Simulation summary

BaLa2Ga6 [P6/mmm, no. 191] by r2SCAN → 4s orbital population per Ga atom (occupied states) 1.1, occupied Ga 4s band centre relative to E_F -6.47 eV, 4p orbital population per Ga atom (occupied states) 2.4, occupied Ga 4p band centre relative to E_F -2.19 eV
Ba2Cu2AlF11 [P32, no. 145] by r²SCAN+U → 5p orbital population per Ba atom (occupied states) 6.0, occupied Ba 5p band center relative to the valence band maximum -9.27 eV, 3d orbital population per Cu atom (occupied states) 9.1, occupied Cu 3d band center relative to the valence band maximum -2.41 eV, 3p orbital population per Al atom (occupied states) 0.5, occupied Al 3p band center relative to the valence band maximum -3.79 eV